Hf3Ti2TaN6 (Cm) / r²SCAN / E_form: -1.75 eV atom⁻¹
tetragonal PtGa5 (I4/mcm, #140) / r²SCAN / density ρ: 8.78 g/cc / formation energy ΔEcp relative to the most competing phases: 25 meV per atom / E_coh: 3.61 eV atom⁻¹ / DOS at EF: 0.13 per eV per atom
elpasolite Cs2KBiF6, (1 1 0) facet / r²SCAN+rVV10 / surface energy σ: 0.35 J/m2
hexagonal ScV3B8 (P6/mmm, #191) / phonons alone in r²SCAN, at 300 K / electron λ_mfp (300 K, r2SCAN): 11.7 nm